* SiGe covered by Y$_{0.6}$Ti$_{0.4}$O$_{1.7}$: DFT (r2SCAN) (remark: a learned potential made the glass; this method failed its lab check) density of the insulating layer 4.413 g/cm^3, insulator ε$_∞$ 4.083
* amorphous Zr0.9Mg0.1O1.9 on 4H-SiC: DFT (r2SCAN) (remark: a learned potential made the glass) density of the insulating layer 5.199 g/cm^3, insulator ε$_∞$ 4.479
* amorphous Ta0.6Mg0.4O1.9 on Si: DFT (r2SCAN) (remark: a learned potential made the glass; this method failed its lab check) density of the insulating layer 6.147 g/cm^3, insulator ε$_∞$ 3.558
* amorphous Hf2Y2O7 on GaN: DFT (r2SCAN) (remark: a learned potential made the glass) density of the insulating layer 7.044 g/cm^3, insulator ε$_∞$ 3.930